First-principles data

| Crystal | Symmetry | Case | Functional | Remark | Result |
|---|---|---|---|---|---|
| reaction Pt(CH3)2(cod)(g) + 6 H2(g) → Pt(s) + 5/2 C2H4(g) + 5 CH4(g) | - | cod: 1,5-cyclooctadiene | RPBE//rev-vdW-DF2 | this method missed its lab check, putting depositions too far uphill | reaction energy (electronic) -5.19 eV; Gibbs free energy of reaction at 200 °C and 1 bar partial pressure of each gas -5.62 eV; Gibbs free energy of reaction at 300 °C and 1 bar partial pressure of each gas -5.84 eV; Gibbs free energy of reaction at 400 °C and 1 bar partial pressure of each gas -6.05 eV |
| fluorinated α-Al2O3(0001) with 10.2×10¹⁴ F/cm² | - | reaction Al(acac)* + F* + Sn(acac)2(g) → Al(acac)2* + SnF(acac)(g) at a top Al atom (originally bonded to 3 F and 3 O), in a rebuilt form of the surface, 1.37 nm² cell | RPBE//r2SCAN+rVV10 | not checked against measurements; crowded by its periodic images; the surface has many rebuilt forms, and lower ones may exist | ligand uptake energy (negative = exothermic) 0.28 eV |
| amorphous In-Ga mixed oxide with a molar In-to-Ga ratio of 2:1 | - | In atom (bonded to 6 O; 3.39 Å from the defect) at an O vacancy (charge +2; the missing O was bonded to 3 In; nearest metals In at 2.3 Å, In at 2.6 Å, Ga at 2.9 Å, In at 3.3 Å and Ga at 3.4 Å) | r2SCAN meta-GGA | not checked against measurements; a learned potential made the glass; without the cell's charged background, about 0.2 eV higher per unit of positive charge; with the core hole its sign may differ | In 1s BE shift (initial state only) vs. mean In BE of the defect-free film 0.50 eV; change in the atom's initial-state In 1s binding energy on introducing the defect 0.44 eV |
| an As dangling bond (backed by two Ga and one In) near the interface of Al2O3 on In0.5Ga0.5As(110) | - | 1.1 Å into the In0.5Ga0.5As from interface 2, the lower (110) face of In0.5Ga0.5As against Al2O3, total charge 0, reaction: As-H + H2O → As-OH + H2 | RPBE | one path at one site in one model; an end point may not be fully relaxed; not checked against measurements | energy of the final state with respect to the neutral passivated site alone and a free H2O molecule 1.52 eV |
| Si on Hf's site near the interface of monoclinic HfO2(001) on amorphous SiO2 | - | 5.8 Å into the monoclinic HfO2 from interface 1, at a site bonded to 7 O | HSE06 hybrid DFT | one site in one model; this method missed its lab check | thermodynamic charge-state transition energy (-1/-2) measured from the valence band top of amorphous SiO2 5.51 eV; separation between the amorphous SiO2 conduction-band edge and the -1/-2 trap level, E_C − E_t 1.96 eV |
| amorphous In-Ga-Zn-O (In:Ga:Zn = 1:4:1) | - | O atom (bonded to 1 Ga and 2 Zn at 1.84 to 1.91 Å), defect-free, quenched sample 8 | r2SCAN with semicore states | such values missed their lab check; a learned potential made the glass | ¹⁷O QCC (C_Q) 4.45 MHz |
| amorphous In-Ga-Zn-O (In:Ga:Zn = 3:2:1) | - | O atom (bonded to 1 In, 1 Ga and 1 Zn at 1.84 to 2.13 Å), defect-free, quenched sample 5 | LAK on r2SCAN geometries | such values missed their lab check; a learned potential made the glass | ¹⁷O QCC (C_Q) -4.38 MHz |
| H-passivated Si(100)-2×1 (one H on every dimer atom) after H-to-Br exchange at an areal density of 5.1 nm⁻² | - | recoil ejection of SiBr from the surface, kick along the outward normal to the group SiBr as a whole, which has 3 Si-Si bonds to the surface and whose Si lies 2.08 Å below the highest atom, 1.18 nm² cell at 0 K | PBEsol on r2SCAN geometries | the same calculation in r2SCAN missed its lab check on differences between elements' cohesive energies | single-point removal energy of neutral SiBr with no geometry optimization 6.17 eV |
| GaF3(01-12) (6-fold coordinated site) | - | reaction Ga(C2H5)2* + F* + Zn(C2H5)2(g) → Ga(C2H5)3* + ZnF(C2H5)(g) at a top Ga atom (originally bonded to 6 F), 2.01 nm² cell | ωB97M-V//r2SCAN+rVV10 | not checked against measurements; a state may be metastable | ligand uptake energy (negative = exothermic) -0.10 eV |
| 4H-SiC | - | defect pair of a Ge atom occupying a Si lattice site and an O atom occupying a C lattice site, 4H polytype, charge +1, spin 1/2, on the hexagonal site of C and the quasi-cubic site of Si, about Cs symmetry, nucleus: Si with 4 C at 1.87 to 1.89 Å, 2.96 Å from the atom with the most spin, mean of 2 alike | PBEsol on HSE06 geometries | the isotropic part lacks core polarization | isotropic hyperfine constant a(²⁹Si) -33.3 MHz; silicon-29 dipolar hyperfine coupling constant (A∥ − A_iso)/2 -1.55 MHz |
| Ru(CO)4* → Ru(CO)3* + CO* on Ru(0001) precovered with 9.8 H atoms/nm² | - | 1.02 nm² cell | r2SCAN+rVV10//rev-vdW-DF2 | the same calculation in rev-vdW-DF2 missed its lab check on clean surfaces' barriers | E_TS − E(gas-phase reactant) -3.82 eV |
| Nb4N3 | I4/mmm, #139 | K diffusion by exchange with a vacancy, on Nb's site, paired with a vacancy of Nb | RPBE on r2SCAN geometries | not checked against measurements; the host rearranges differently round the pair and the lone vacancy | binding energy of the solute–vacancy pair (positive values mean binding) 0.26 eV |
| InGaZnO4 (amorphous, surface OH: 6.9 nm⁻²) | - | band of the C-C stretch of CH3 bonded to C (mixed with the rock of CH3 bonded to C; antisymmetric N-C stretch of CH2 bonded to C and N; the higher in wavenumber of 2 such; one mode per cell) at the reacting site before the step O-SiH2(NEt2)* + H2O → O-SiH2(OH)* + HNEt2 (earlier: SiH2(NEt2)2 binds at O-H and loses NEt2 as HNEt2), 1.2 nm² cell | DFT (PBEsol) | such values missed their lab check in r2SCAN+rVV10; one small patch, and a learned potential made the glass | harmonic normal-mode frequency 1053 cm⁻¹ |
| rutile GeO2 | P4_2/mnm, #136 | defect pair of a F atom occupying an O lattice site and a Sb atom occupying a Ge lattice site, charge 0, atom: O with 2 Ge at 1.82 to 1.86 Å and 1 Sb at 2.05 Å, 2.1 Å from the defect | r2SCAN ΔSCF | such values missed their lab check | O 1s binding energy shift with respect to the pristine bulk -0.67 eV; initial-state contribution to the O 1s core-level shift relative to the perfect crystal -0.48 eV; final-state term of the O 1s CLS (referenced to the defect-free bulk) -0.19 eV |
| tetragonal PbTiO3 | P4mm | Mn on Ti's site | HSE06 hybrid DFT | this method missed its lab check on levels | zero-phonon line energy E_ZPL for capture of an electron by the defect with charge -1 1.63 eV; relaxation energy for electron capture in charge state -1 1.34 eV; mean phonon energy ħω for electron capture at q = -1 70 meV; lower bound on the electron–phonon coupling strength (Huang–Rhys S) for electron capture at defect charge -1 19.3; classical electron capture barrier ΔE_b (initial charge -1) 0.02 eV |
| amorphous SiO2 with a surface Si-CH3 density of 4.1 nm⁻² | - | F atom (bonded to Si of the surface) of reacted hexafluorobutadiene (split into C5H3F5 (with CH3 from the slab, with no bond to the surface) and F (on Si)), coverage 0.69 per nm² | r2SCAN ΔSCF on r2SCAN+rVV10 geometries | not checked against measurements; one small patch, and a learned potential made the glass; other products may be lower | F 1s binding energy shift with respect to the F–C (1.35 Å) F of the free C4F6 molecule -1.36 eV; initial-state part of the F 1s shift (relative to F bonded to C in gaseous C4F6, F-C 1.35 Å) -1.01 eV; final-state (screening) part of the F 1s shift (relative to F bonded to C in gaseous C4F6, F-C 1.35 Å) -0.35 eV |